First-principles data

- aqueous cleavage of the Si-Si bond of SiH(OSiH3)(SiH3)-SiH3 (a cluster model of silicon's native oxide) by HF with H3O⁺, 3 additional explicit water molecules, 1 M preassociated etchant, direct pathway without adduct formation: PBE0-D3(BJ)/SMD//B3LYP-D4 (remark: this method missed its lab check) largest free energy barrier at 25 °C measured from the reactants or any preceding minimum 129.8 kJ mol⁻¹, log10 of the pseudo-first-order Eyring rate constant per bond in s⁻¹ at 25 °C and 1 mol/L preassociated etchant -9.9
- aqueous cleavage of the Si-N bond of Si(OSi(OH)3)(OH)2-NHSiH3 (a cluster model of nitride with silica on it) by H3PO4 with H3O⁺, explicit solvation by 3 extra waters, 1 molar etchant in preassociated form, associative channel: ωB97M-V/C-PCM//B3LYP-D4 (remark: this method missed its lab check; ωB97M-V's Si-N barriers are far below those from measured etch rates) largest free energy barrier at 25 °C measured from the reactants or any preceding minimum 30.1 kJ mol⁻¹, log10 of the pseudo-first-order Eyring rate constant per bond in s⁻¹ at 25 °C and 1 mol/L preassociated etchant 7.5
- aq. Br2 oxidation of Zn(OH)(H2O)2-SH (Zn-S bond, ZnS cluster model), 3 extra explicit H2O, [etchant] = 1 M, multistep oxidation pathway: ωB97M-V/C-PCM//B3LYP-D4 (remark: this method missed its lab check; the metal has fewer neighbors than in many solids, so may react far more easily than its film; the metal may hold too few waters; ωB97M-V's barriers on metals are below measured ones) largest free energy barrier at 25 °C measured from the reactants or any preceding minimum 46.5 kJ mol⁻¹, base-10 logarithm of the per-bond Eyring rate in s⁻¹ at 25 °C and an etchant concentration of 1 mol L⁻¹ 4.6
- H3O⁺-assisted hydrolysis of SiH(GeH3)2–GeH3 (a cluster mimicking SiGe) at the Si–Ge bond in water, 1 M etchant, +3 explicit H2O, direct reaction, no adduct formed: ωB97M-V/SMD//B3LYP-D4 (remark: this method missed its lab check; probably too high, as the hydronium must stay beside the bond; ωB97M-V's barriers for Ge and SiGe are far above those from measured etch rates) largest free energy barrier at 25 °C measured from the reactants or any preceding minimum 170.9 kJ mol⁻¹, base-10 logarithm of the per-bond Eyring rate in s⁻¹ at 25 °C and an etchant concentration of 1 mol L⁻¹ -17.1, per-bond log_10(k_TST/L mol⁻¹ s⁻¹) at 25 °C in the dilute limit -17.1
- the aqueous oxidation of the Si-H bond of SiH-H on an edge of a ten-atom cage cut from silicon and capped with H, as on a (100) face (a cluster model of silicon) by ClO⁻, 3 further explicit waters, etchant at 1 mol/L, multistep oxidation: r²SCAN-D4/SMD//B3LYP-D4 (remark: this method missed its lab check; only the oxidant's O transfer was searched, and its Cl transfer may be much faster) largest free energy barrier at 25 °C measured from the reactants or any preceding minimum 45.0 kJ mol⁻¹, base-10 logarithm of the per-bond Eyring rate in s⁻¹ at 25 °C and an etchant concentration of 1 mol L⁻¹ 4.9
- the aqueous cleavage of the Si-O bond of Si(CF3)(OH)2-OSiH3 (a cluster model of a low-k film or a silane's monolayer) by water, 3 further explicit waters, in pure water, associative path: r²SCAN-D4/SMD//B3LYP-D4 (remark: this method missed its lab check) largest free energy barrier at 25 °C measured from the reactants or any preceding minimum 41.6 kJ mol⁻¹, lg(k/s⁻¹) per bond from Eyring theory in pure H2O at 25 °C 5.5
- neutral Ge–O bond hydrolysis in Ge(OH)3–OGe(OH)3 (GeO2 cluster model) in water, 1 further explicit water, in pure water, an alternative to the lowest path found, associative path: r²SCAN-D4/SMD//B3LYP-D4 (remark: this method missed its lab check) largest free energy barrier at 25 °C measured from the reactants or any preceding minimum 55.4 kJ mol⁻¹
- aqueous Si–N cleavage in a silicon nitride cluster model (ring Si(NH2)2NH(SiH2NH)3, site Si(NH2)2-NH, etching species HF2⁻), 3 additional explicit H₂O, etchant at 1 mol L⁻¹, associative reaction path: LC-ωPBE-D3(BJ)/SMD//B3LYP-D4 (remark: this method missed its lab check; probably overstates the barrier, as another protonated group would leave first; ωB97M-V's Si-N barriers are far below those from measured etch rates) largest free energy barrier at 25 °C measured from the reactants or any preceding minimum 59.5 kJ mol⁻¹, base-10 logarithm of the per-bond Eyring rate in s⁻¹ at 25 °C and an etchant concentration of 1 mol L⁻¹ 2.4
- the aqueous oxidation of the Si-Ge bond of Si(GeH3)2(OH)-GeH3 (a cluster model of SiGe) by H2O2 with F⁻, 3 further explicit waters, etchant at 1 mol/L, its parts already together, multistep oxidation: ωB97M-V/C-PCM//B3LYP-D4 (remark: this method missed its lab check; ωB97M-V's barriers for Ge and SiGe are far above those from measured etch rates) largest free energy barrier at 25 °C measured from the reactants or any preceding minimum 65.9 kJ mol⁻¹, log10 of the pseudo-first-order Eyring rate constant per bond in s⁻¹ at 25 °C and 1 mol/L preassociated etchant 1.2
- aqueous oxidation of the Si-Si bond of SiH2(NH2)-SiH3 (a cluster model of silicon-rich nitride) by HO2⁻, 3 extra explicit H2O, [etchant] = 1 M, multistep oxidation pathway: ωB97M-V/C-PCM//B3LYP-D4 (remark: this method missed its lab check; probably overstates the barrier, as another protonated group would leave first) ΔG‡ at 25 °C (maximum rise in G from the reactants or any prior on- or off-path minimum) 37.9 kJ mol⁻¹, base-10 logarithm of the per-bond Eyring rate in s⁻¹ at 25 °C and an etchant concentration of 1 mol L⁻¹ 6.1
- water-induced Si–C bond rupture in a low-κ organosilicate modeled as a Si(OH)3-CH3 cluster in aqueous solution, no further explicit waters, etchant at 1 mol/L, an alternative to the lowest path found, dissociative path: r²SCAN-D4/SMD//B3LYP-D4 (remark: this method missed its lab check) largest free energy barrier at 25 °C measured from the reactants or any preceding minimum 203.3 kJ mol⁻¹
- the aqueous oxidation of the Si-Si bond of SiF3-Si(SiH3)2GeH3 (a cluster model of SiGe) by peracetic acid, 3 further explicit waters, etchant at 1 mol/L, multistep oxidation: r²SCAN-D4/SMD//B3LYP-D4 (remark: this method missed its lab check) largest free energy barrier at 25 °C measured from the reactants or any preceding minimum 25.5 kJ mol⁻¹, base-10 logarithm of the per-bond Eyring rate in s⁻¹ at 25 °C and an etchant concentration of 1 mol L⁻¹ 8.3
- the aqueous cleavage of the Si-N bond of Si(OSiH3)(NH2)2-NHSiH3 (a cluster model of silicon oxynitride) by H2F3⁻, 3 further explicit waters, etchant at 1 mol/L, associative path: ωB97M-V/C-PCM//B3LYP-D4 (remark: this method missed its lab check; probably overstates the barrier, as another protonated group would leave first; ωB97M-V's Si-N barriers are far below those from measured etch rates) largest free energy barrier at 25 °C measured from the reactants or any preceding minimum 54.3 kJ mol⁻¹, base-10 logarithm of the per-bond Eyring rate in s⁻¹ at 25 °C and an etchant concentration of 1 mol L⁻¹ 3.3
- H3PO4-aided Si-O hydrolysis step in aqueous etching of Ti silicate (cluster model SiF3-OTi(OH)3), 3 additional explicit H₂O, etchant at 1 mol L⁻¹, associative reaction path: PBE0-D3(BJ)/SMD//B3LYP-D4 (remark: this method missed its lab check; the metal has fewer neighbors than in many solids, so may react far more easily than its film; the metal may hold too few waters; forms with a further bridge, which can be much lower, were left out) ΔG‡ at 25 °C (maximum rise in G from the reactants or any prior on- or off-path minimum) 59.8 kJ mol⁻¹, base-10 logarithm of the per-bond Eyring rate in s⁻¹ at 25 °C and an etchant concentration of 1 mol L⁻¹ 2.3
- aqueous-phase Si–H bond breaking induced by F⁻ in the SiH(SiH3)2–H cluster representing Si, adduct-free direct alternative to the lowest reaction path identified, at 1 M etchant with 6 more explicit waters: PBE0-D3(BJ)/SMD//B3LYP-D4 (remark: this method missed its lab check) largest free energy barrier at 25 °C measured from the reactants or any preceding minimum 116.8 kJ mol⁻¹
- Si–N bond cleavage in Si(CH3)(OH)2-NHSiH3 (SiCN cluster model) by HF2⁻ and NH4⁺ in aqueous solution, associative alternative to the most favorable pathway found, 1 M etchant as a preformed complex, 3 added explicit waters: ωB97M-V/SMD//B3LYP-D4 (remark: this method missed its lab check; ωB97M-V's Si-N barriers are far below those from measured etch rates) largest free energy barrier at 25 °C measured from the reactants or any preceding minimum 69.0 kJ mol⁻¹
- splitting of Si(OSiH3)(OH)2–CH3 (a cluster mimicking low-k organosilica) at the Si–C bond by HF and H3O⁺ acting together in water, explicit solvation by 3 extra waters, 1 molar etchant in preassociated form, associative channel: ωB97M-V/C-PCM//B3LYP-D4 (remark: this method missed its lab check) largest free energy barrier at 25 °C measured from the reactants or any preceding minimum 157.4 kJ mol⁻¹, log10 of the pseudo-first-order Eyring rate constant per bond in s⁻¹ at 25 °C and 1 mol/L preassociated etchant -14.8
- the aqueous cleavage of the Si-O bond of SiF3-OSi(OH)3 (a cluster model of SiO2) by acetic acid, 3 further explicit waters, etchant at 1 mol/L, an alternative to the lowest path found, associative path: ωB97M-V/SMD//B3LYP-D4 (remark: this method missed its lab check) largest free energy barrier at 25 °C measured from the reactants or any preceding minimum 55.9 kJ mol⁻¹
- aqueous scission of the silicon–germanium bond in Si(GeH3)2(OH)-GeH3 (a molecular model for SiGe) by HF in the presence of H3O⁺, associative alternative to the most favorable pathway found, 1 M etchant as a preformed complex, 3 added explicit waters: LC-ωPBE-D3(BJ)/SMD//B3LYP-D4 (remark: this method missed its lab check; ωB97M-V's barriers for Ge and SiGe are far above those from measured etch rates) largest free energy barrier at 25 °C measured from the reactants or any preceding minimum 124.9 kJ mol⁻¹
- Hf-N bond-breaking reaction in wet etching of an oxidized hafnium nitride surface (modeled as the cluster Hf(OH)3-NH2) by aqueous HF, 3 additional explicit water molecules, 1 M etchant, pathway in which the metal first binds the incoming group: DLPNO-CCSD(T)/CBS//B3LYP-D4 plus ωB97M-V/SMD solvation (remark: this method missed its lab check; the metal has fewer neighbors than in many solids, so may react far more easily than its film; the metal may hold too few waters; ωB97M-V's barriers on metals are below measured ones) largest free energy barrier at 25 °C measured from the reactants or any preceding minimum 54.5 kJ mol⁻¹, base-10 logarithm of the per-bond Eyring rate in s⁻¹ at 25 °C and an etchant concentration of 1 mol L⁻¹ 3.2
- the aqueous oxidation of the Si-Si bond of SiF3-SiH2F (a cluster model of silicon) by H2O2, 3 further explicit waters, etchant at 1 mol/L, multistep oxidation: ωB97M-V/SMD//B3LYP-D4 (remark: this method missed its lab check) largest free energy barrier at 25 °C measured from the reactants or any preceding minimum 39.2 kJ mol⁻¹, base-10 logarithm of the per-bond Eyring rate in s⁻¹ at 25 °C and an etchant concentration of 1 mol L⁻¹ 5.9, per-bond log_10(k_TST/L mol⁻¹ s⁻¹) at 25 °C in the dilute limit 5.9
- Si–Si bond rupture in aqueous medium with HF as the etching species (silicon represented by the cluster SiH(SiH3)2–SiH3), adduct-free direct alternative to the lowest reaction path identified, at 1 M etchant with 4 more explicit waters: ωB97M-V/SMD//B3LYP-D4 (remark: this method missed its lab check) largest free energy barrier at 25 °C measured from the reactants or any preceding minimum 123.1 kJ mol⁻¹
- the aqueous cleavage of the Ti-O bond of Ti(OH)3-OSi(OH)3 (a cluster model of a silicate of Ti) by acid hydrolysis with H3O⁺, 3 further explicit waters, etchant at 1 mol/L, hydrolysis: LC-ωPBE-D3(BJ)/SMD//B3LYP-D4 (remark: this method missed its lab check; the metal has fewer neighbors than in many solids, so may react far more easily than its film; the metal may hold too few waters; ωB97M-V's barriers on metals are below measured ones; forms with a further bridge, which can be much lower, were left out) largest free energy barrier at 25 °C measured from the reactants or any preceding minimum 29.0 kJ mol⁻¹, base-10 logarithm of the per-bond Eyring rate in s⁻¹ at 25 °C and an etchant concentration of 1 mol L⁻¹ 7.7
- Si-Si scission by F⁻(aq) (Si model cluster: Si(SiH3)F2-SiH3), 4 additional explicit H₂O, etchant at 1 mol L⁻¹, associative reaction path: ωB97M-V/C-PCM//B3LYP-D4 (remark: this method missed its lab check) largest free energy barrier at 25 °C measured from the reactants or any preceding minimum 57.8 kJ mol⁻¹, base-10 logarithm of the per-bond Eyring rate in s⁻¹ at 25 °C and an etchant concentration of 1 mol L⁻¹ 2.7